Calculated properties

MACE-MPA-0 (machine-learned potential) gives cubic TiNbMo<sub>2</sub> [Fm-3m] (remark: without LO-TO splitting) a highest zone-center phonon frequency of 239 cm⁻¹.